Calculated properties

CoTa3S6(0001) surface in P6322
functional: r2SCAN meta-GGA
work function: 4.5 eV